α-cristobalite SiO2(101) with 4.9 single silanols per nm², reaction O-Mn(C5H5)* + H2S → O-Mn(SH)* + CpH (co-reactant's ligand exchange; following O-H* + MnCp2 → O-Mn(C5H5)* + CpH; the grafted Mn is bonded to one O and one OH of the surface), 1.63 nm² cell
functional: HSE06-D3(BJ)//r2SCAN+rVV10
remark: not checked against measurements; the reference surface isn't in its lowest form; the reference surface relaxed to a lower form
adsorption energy before reaction (negative if bound): -0.51 eV
reaction energy (from the separated reactants to the separated products): -0.16 eV
reaction energy (from the separated reactants to the adsorbed products, before desorption): -0.94 eV
desorption energy of the gaseous product: 0.77 eV